1. triclinic NiV9O15 in P-1, triclinic, (01-2) surface: RPBE ΔE_H (RPBE) 0.12 eV, ΔE_N (RPBE) 0.31 eV, RPBE adsorption energy of H relative to that of N -0.19 eV